Calculated properties

compound  space group  system  functional  heat of formation [eV atom⁻¹]
Co2 Ga4 Ir1 Pd1  C2/m  ordered variant in C2/m  DFT (PBEsol)  -0.4